With optB88-vdW, we obtain for the (0001) facet of Ru₂Ir in P-3m1, no. 164 (film 13.2 angstroms in thickness) a work function Φ of 5.43 eV.